Calculated properties

MnAgIn2Te4 (I-42m), -3% biaxial strain in the (001) plane | PBEsol | V/N: 32.4 A^3/atom
AgIn2PSe2 (I-4m2) | PET-OMat-S (machine-learned potential) | V/N: 28.1 A^3/atom
rhenium molybdenum telluride Re2MoTe6 (C2/m), at 4 GPa | rev-vdW-DF2 | V/N: 22.9 A^3/atom
Hf3TiC2S2 (P-3m1), (0001) biaxial strain, ε = -1.2% | PET-OMAD-S (machine-learned potential) | V/N: 13.7 A^3/atom
Mg5TeSe4 (Immm), (100) biaxial strain, ε = +1% | HSE06 | V/N: 21.8 A^3/atom
Nb3GeO6 (P6322), (0001) biaxial strain, ε = -0.8% | SevenNet-l3i5 (machine-learned potential) | V/N: 13.7 A^3/atom
ScGeNO2 (I212121) | PBEsol | V/N: 10.2 A^3/atom
GdCdGa (P63/mmc) | SevenNet-l3i5 (machine-learned potential) | V/N: 23.1 A^3/atom